Simulation summary

r2SCAN+rVV10 gives polar orthorhombic Hf₀.₅Zr₀.₅O₂ (space group 29) with cation-site Y at 6.25% and compensating O vacancies on 1.56% of the O sublattice ((111) epitaxial film, -1% biaxial strain, alloy modeled by one Hf₁₅Zr₁₅Y₂O₆₃ SQS) an average effective coordination number of Y of 6.4, a mean Y bond length of 2.250 angstrom, an average effective coordination number of Hf of 6.7, a mean Hf bond length of 2.125 angstrom, an average effective coordination number of Zr of 6.6 and a mean Zr bond length of 2.136 angstrom.